First-principles data

cubic AlGa3P4 in #215, point defect Mo_Al, chemically ordered alloy | HSE06 hybrid DFT | ZPL (e⁻ capture at q = +1): 1.25 eV | reorganisation energy λ for electron capture by a centre of charge +1: 0.09 eV | peak emission energy Eem for electron capture at charge +1 (if radiative): 1.16 eV | emission FWHM at 300 K for electron capture in charge state +1: 0.16 eV
monoclinic Al7GaN8 in #8, point defect Ce_Al, chemically ordered alloy, 4b site, 4 N neighbors, mean bond length 1.89 Å | DD-RSH-CAM (remark: not checked against measurements) | zero-phonon line (ZPL) for hole capture at q = 0: 3.22 eV | dFC (hole capture, initial charge state 0): 0.87 eV | mean phonon energy of the q → q + 1 hole-capture transition with q = 0: 83 meV | lower bound on the HR factor for hole capture at charge 0: 10.4 | classical hole capture barrier from the configuration coordinate diagram (initial charge 0): 1.60 eV | vertical emission energy for radiative hole capture by the 0 state: 2.35 eV
GaAl3P4 in P-43m, Pd on Ga's site, an ordered alloy | HSE06 hybrid DFT | ZPL (e⁻ capture at q = 0): 1.28 eV | reorganisation energy λ for electron capture by a centre of charge 0: 0.19 eV | ⟨ħω⟩ (e⁻ capture, initial q = 0): 37 meV | Huang–Rhys factor (lower bound) for electron capture in the 0 charge state: 5.3 | classical activation energy for non-radiative electron capture by a centre of charge 0: 1.50 eV | peak emission energy Eem for electron capture at charge 0 (if radiative): 1.08 eV
monoclinic Al7InN8 in #8, point defect Pt_In, chemically ordered alloy | HSE06 hybrid DFT | zero-phonon line (ZPL) for hole capture at q = -1: 2.74 eV | dFC (hole capture, initial charge state -1): 0.71 eV | mean phonon energy of the q → q + 1 hole-capture transition with q = -1: 59 meV | lower bound on the HR factor for hole capture at charge -1: 12.2 | classical hole capture barrier from the configuration coordinate diagram (initial charge -1): 1.44 eV | vertical emission energy for radiative hole capture by the -1 state: 2.03 eV
tetragonal ZnMgSe2 in #115, point defect Si_i, chemically ordered alloy | DD-RSH-CAM (remark: a lower state may be missing; a charge may not be stable; this method missed its lab check on levels) | zero-phonon line (ZPL) for hole capture at q = +1: 2.09 eV | dFC (hole capture, initial charge state +1): 1.29 eV | mean phonon energy of the q → q + 1 hole-capture transition with q = +1: 18 meV | lower bound on the HR factor for hole capture at charge +1: 69.9 | classical hole capture barrier from the configuration coordinate diagram (initial charge +1): 0.12 eV | vertical emission energy for radiative hole capture by the +1 state: 0.80 eV
orthorhombic ZnMgO2 in #26, point defect Cd_Zn, chemically ordered alloy | DD-RSH-CAM (remark: not converged with the cell's size) | ZPL (e⁻ capture at q = +1): 4.59 eV | reorganisation energy λ for electron capture by a centre of charge +1: 1.28 eV | ⟨ħω⟩ (e⁻ capture, initial q = +1): 48 meV | Huang–Rhys factor (lower bound) for electron capture in the +1 charge state: 26.6 | classical activation energy for non-radiative electron capture by a centre of charge +1: 2.14 eV | peak emission energy Eem for electron capture at charge +1 (if radiative): 3.31 eV
Mg3CdTe4 in P-43m, Pt on Cd's site, an ordered alloy | HSE06 hybrid DFT | zero-phonon line (ZPL) for hole capture at q = -1: 1.55 eV | dFC (hole capture, initial charge state -1): 0.29 eV | mean phonon energy of the q → q + 1 hole-capture transition with q = -1: 22 meV | lower bound on the HR factor for hole capture at charge -1: 12.8 | classical hole capture barrier from the configuration coordinate diagram (initial charge -1): 1.37 eV | vertical emission energy for radiative hole capture by the -1 state: 1.26 eV
orthorhombic Si2CN4 in #41, point defect Pt_C | DD-RSH-CAM | zero-phonon line (ZPL) for hole capture at q = -1: 3.82 eV | dFC (hole capture, initial charge state -1): 1.80 eV | mean phonon energy of the q → q + 1 hole-capture transition with q = -1: 72 meV | classical hole capture barrier from the configuration coordinate diagram (initial charge -1): 0.57 eV | vertical emission energy for radiative hole capture by the -1 state: 2.02 eV | emission FWHM at 300 K for hole capture in charge state -1: 0.90 eV
MgZn3Se4 in P-43m, As on Zn's site, an ordered alloy | HSE06 hybrid DFT | zero-phonon line (ZPL) for hole capture at q = 0: 1.78 eV | dFC (hole capture, initial charge state 0): 0.99 eV | mean phonon energy of the q → q + 1 hole-capture transition with q = 0: 16 meV | lower bound on the HR factor for hole capture at charge 0: 62.2 | classical hole capture barrier from the configuration coordinate diagram (initial charge 0): 0.16 eV | vertical emission energy for radiative hole capture by the 0 state: 0.80 eV
ferroelectric NbLiO3 in #161, point defect Au_Nb | r²SCAN with HSE06 band edges | zero-phonon line (ZPL) for hole capture at q = -2: 2.69 eV | dFC (hole capture, initial charge state -2): 0.94 eV | mean phonon energy of the q → q + 1 hole-capture transition with q = -2: 73 meV | lower bound on the HR factor for hole capture at charge -2: 12.8 | classical hole capture barrier from the configuration coordinate diagram (initial charge -2): 0.81 eV | emission FWHM at 300 K for hole capture in charge state -2: 0.66 eV
fluorite CaF2, point defect Ag_i | DD-RSH-CAM (remark: a lower state may be missing; the carriers may be the host's own; a charge may not be stable; this method missed its lab check on levels) | ZPL (e⁻ capture at q = +2): 9.15 eV | reorganisation energy λ for electron capture by a centre of charge +2: 2.36 eV | ⟨ħω⟩ (e⁻ capture, initial q = +2): 56 meV | Huang–Rhys factor (lower bound) for electron capture in the +2 charge state: 42.6 | classical activation energy for non-radiative electron capture by a centre of charge +2: 4.87 eV | peak emission energy Eem for electron capture at charge +2 (if radiative): 6.78 eV
MgAl2O4 spinel in Fd-3m, interstitial Pt | DD-RSH-CAM (remark: a lower state may be missing; this method missed its lab check on levels) | ZPL (e⁻ capture at q = +2): 4.66 eV | reorganisation energy λ for electron capture by a centre of charge +2: 2.67 eV | ⟨ħω⟩ (e⁻ capture, initial q = +2): 63 meV | Huang–Rhys factor (lower bound) for electron capture in the +2 charge state: 42.1 | classical activation energy for non-radiative electron capture by a centre of charge +2: 0.37 eV | peak emission energy Eem for electron capture at charge +2 (if radiative): 2.00 eV
cubic Al3InAs4 in #215, point defect P_Al, chemically ordered alloy | HSE06 hybrid DFT | zero-phonon line (ZPL) for hole capture at q = 0: 1.16 eV | dFC (hole capture, initial charge state 0): 0.18 eV | mean phonon energy of the q → q + 1 hole-capture transition with q = 0: 30 meV | lower bound on the HR factor for hole capture at charge 0: 5.9 | classical hole capture barrier from the configuration coordinate diagram (initial charge 0): 1.37 eV | vertical emission energy for radiative hole capture by the 0 state: 0.98 eV
cubic CdS in #216, point defect Ir_Cd | HSE06 hybrid DFT | ZPL (e⁻ capture at q = +1): 1.12 eV | reorganisation energy λ for electron capture by a centre of charge +1: 0.45 eV | ⟨ħω⟩ (e⁻ capture, initial q = +1): 34 meV | Huang–Rhys factor (lower bound) for electron capture in the +1 charge state: 13.1 | classical activation energy for non-radiative electron capture by a centre of charge +1: 0.25 eV | peak emission energy Eem for electron capture at charge +1 (if radiative): 0.67 eV
monoclinic Al3YN4 in #8, point defect Rh_Al, ordered alloy, Wyckoff position 2a, coordinated by 4 N at an average distance of 1.95 Å | DD-RSH-CAM | zero-phonon line (ZPL) for hole capture at q = -1: 2.30 eV | dFC (hole capture, initial charge state -1): 0.79 eV | mean phonon energy of the q → q + 1 hole-capture transition with q = -1: 62 meV | lower bound on the HR factor for hole capture at charge -1: 12.6 | classical hole capture barrier from the configuration coordinate diagram (initial charge -1): 0.73 eV | vertical emission energy for radiative hole capture by the -1 state: 1.52 eV
ZnSe, point defect Pd_Zn | HSE06 hybrid DFT | zero-phonon line (ZPL) for hole capture at q = -1: 1.29 eV | dFC (hole capture, initial charge state -1): 0.26 eV | mean phonon energy of the q → q + 1 hole-capture transition with q = -1: 20 meV | lower bound on the HR factor for hole capture at charge -1: 13.0 | classical hole capture barrier from the configuration coordinate diagram (initial charge -1): 1.02 eV | vertical emission energy for radiative hole capture by the -1 state: 1.03 eV
cubic Al3InP4 in #215, point defect Bi_P, chemically ordered alloy | HSE06 hybrid DFT | ZPL (e⁻ capture at q = +1): 2.18 eV | reorganisation energy λ for electron capture by a centre of charge +1: 0.29 eV | ⟨ħω⟩ (e⁻ capture, initial q = +1): 30 meV | Huang–Rhys factor (lower bound) for electron capture in the +1 charge state: 9.7 | classical activation energy for non-radiative electron capture by a centre of charge +1: 3.11 eV | peak emission energy Eem for electron capture at charge +1 (if radiative): 1.89 eV
tetragonal ZrSiO4 in #141, point defect Ga_Si | r²SCAN with HSE06 band edges + a polaron self-interaction correction (remark: this method missed its lab check on levels) | ZPL (e⁻ capture at q = 0): 5.39 eV | reorganisation energy λ for electron capture by a centre of charge 0: 1.17 eV | ⟨ħω⟩ (e⁻ capture, initial q = 0): 57 meV | Huang–Rhys factor (lower bound) for electron capture in the 0 charge state: 20.5 | classical activation energy for non-radiative electron capture by a centre of charge 0: 3.81 eV | emission FWHM at 300 K for electron capture in charge state 0: 0.68 eV
ZrHfO4 in #2, point defect Cr_i, chemically ordered alloy | DD-RSH-CAM (remark: a lower state may be missing; this method missed its lab check on levels) | ZPL (e⁻ capture at q = +3): 3.79 eV | reorganisation energy λ for electron capture by a centre of charge +3: 1.71 eV | ⟨ħω⟩ (e⁻ capture, initial q = +3): 61 meV | Huang–Rhys factor (lower bound) for electron capture in the +3 charge state: 28.3 | classical activation energy for non-radiative electron capture by a centre of charge +3: 0.63 eV | peak emission energy Eem for electron capture at charge +3 (if radiative): 2.08 eV
cubic Zn7MgSe8 in #216, point defect Cu_Zn, chemically ordered alloy, 4b site, 4 Se neighbors, mean bond length 2.47 Å | DD-RSH-CAM (remark: this method missed its lab check on levels) | ZPL (e⁻ capture at q = 0): 1.36 eV | reorganisation energy λ for electron capture by a centre of charge 0: 0.20 eV | ⟨ħω⟩ (e⁻ capture, initial q = 0): 25 meV | Huang–Rhys factor (lower bound) for electron capture in the 0 charge state: 7.9 | classical activation energy for non-radiative electron capture by a centre of charge 0: 1.68 eV | peak emission energy Eem for electron capture at charge 0 (if radiative): 1.16 eV
hafnon (HfSiO4), point defect Co_i | DD-RSH-CAM (remark: a lower state may be missing; this method missed its lab check on levels) | zero-phonon line (ZPL) for hole capture at q = +1: 5.27 eV | dFC (hole capture, initial charge state +1): 1.19 eV | mean phonon energy of the q → q + 1 hole-capture transition with q = +1: 73 meV | lower bound on the HR factor for hole capture at charge +1: 16.3 | classical hole capture barrier from the configuration coordinate diagram (initial charge +1): 3.51 eV | vertical emission energy for radiative hole capture by the +1 state: 4.08 eV
B-Nb2O5 in C2/c, Cd on Nb's site | DD-RSH-CAM | ZPL (e⁻ capture at q = -2): 2.62 eV | reorganisation energy λ for electron capture by a centre of charge -2: 2.08 eV | ⟨ħω⟩ (e⁻ capture, initial q = -2): 55 meV | Huang–Rhys factor (lower bound) for electron capture in the -2 charge state: 37.7 | classical activation energy for non-radiative electron capture by a centre of charge -2: 0.04 eV
rhombohedral AlLaO3 in #167, point defect Re_Al | HSE06 hybrid DFT | ZPL (e⁻ capture at q = +2): 3.15 eV | reorganisation energy λ for electron capture by a centre of charge +2: 0.99 eV | ⟨ħω⟩ (e⁻ capture, initial q = +2): 91 meV | Huang–Rhys factor (lower bound) for electron capture in the +2 charge state: 10.9 | classical activation energy for non-radiative electron capture by a centre of charge +2: 1.17 eV | peak emission energy Eem for electron capture at charge +2 (if radiative): 2.15 eV
1T-HfS2 in P-3m1, Pb on Hf's site | DD-RSH-CAM (remark: a lower state may be missing; a charge may not be stable) | zero-phonon line (ZPL) for hole capture at q = -1: 1.04 eV | dFC (hole capture, initial charge state -1): 0.39 eV | mean phonon energy of the q → q + 1 hole-capture transition with q = -1: 32 meV | lower bound on the HR factor for hole capture at charge -1: 12.0 | classical hole capture barrier from the configuration coordinate diagram (initial charge -1): 0.28 eV | vertical emission energy for radiative hole capture by the -1 state: 0.65 eV
Zn4SeS3 in P-43m, interstitial Co, an ordered alloy | r²SCAN with HSE06 band edges (remark: a lower state may be missing) | ZPL (e⁻ capture at q = +2): 2.41 eV | reorganisation energy λ for electron capture by a centre of charge +2: 0.63 eV | emission FWHM at 300 K for electron capture in charge state +2: 0.44 eV
monoclinic As2Se3 in #12, point defect Au_As, Wyckoff position 4i, 3-fold coordinated by Se, average bond length 2.47 Å | r²SCAN+rVV10 with HSE06 band edges (remark: a lower state may be missing; this method missed its lab check on levels) | ZPL (e⁻ capture at q = 0): 0.58 eV | reorganisation energy λ for electron capture by a centre of charge 0: 0.19 eV | ⟨ħω⟩ (e⁻ capture, initial q = 0): 19 meV | Huang–Rhys factor (lower bound) for electron capture in the 0 charge state: 9.7 | classical activation energy for non-radiative electron capture by a centre of charge 0: 0.20 eV | emission FWHM at 300 K for electron capture in charge state 0: 0.24 eV
tetragonal AlInP2 in #115, point defect C_In | r²SCAN with HSE06 band edges (remark: this method missed its lab check on levels) | zero-phonon line (ZPL) for hole capture at q = 0: 1.27 eV | dFC (hole capture, initial charge state 0): 0.71 eV | mean phonon energy of the q → q + 1 hole-capture transition with q = 0: 16 meV | lower bound on the HR factor for hole capture at charge 0: 44.8 | classical hole capture barrier from the configuration coordinate diagram (initial charge 0): 0.11 eV | emission FWHM at 300 K for hole capture in charge state 0: 0.46 eV
ceria (CeO2), point defect Cr_Ce | r²SCAN with HSE06 band edges (remark: a charge may not be stable; this method missed its lab check on levels) | zero-phonon line (ZPL) for hole capture at q = 0: 1.88 eV | dFC (hole capture, initial charge state 0): 1.02 eV | mean phonon energy of the q → q + 1 hole-capture transition with q = 0: 52 meV | classical hole capture barrier from the configuration coordinate diagram (initial charge 0): 0.19 eV | emission FWHM at 300 K for hole capture in charge state 0: 0.62 eV
cubic Sc2O3, point defect Ni_i | DD-RSH-CAM (remark: a lower state may be missing; this method missed its lab check on levels) | zero-phonon line (ZPL) for hole capture at q = +1: 5.05 eV | dFC (hole capture, initial charge state +1): 1.38 eV | mean phonon energy of the q → q + 1 hole-capture transition with q = +1: 69 meV | lower bound on the HR factor for hole capture at charge +1: 20.1 | classical hole capture barrier from the configuration coordinate diagram (initial charge +1): 2.45 eV | vertical emission energy for radiative hole capture by the +1 state: 3.67 eV